ordered MgSiAs0.5P1.5 in #5 by r²SCAN + spin-orbit coupling -> r2SCAN+SOC band gap 1.56 eV
Y2HfInN in P4/mmm by r²SCAN -> NN Hf–N separation 2.19 Å, NN Y–N separation 2.43 Å, NN Y–In separation 3.28 Å
Fe13O15 in #2 by r²SCAN+U -> volume per atom 11 Å³/atom
RbRhF4 in I4/mcm by r²SCAN -> hull distance 14 meV atom⁻¹, energy of cohesion 3.87 eV per atom, crystal density 4.72 g/cm3